MoTa3 (P21/m) / LDA (remark: doubtful: it includes the strain energy of another functional's geometry) / enthalpy of formation -0.1 eV/atom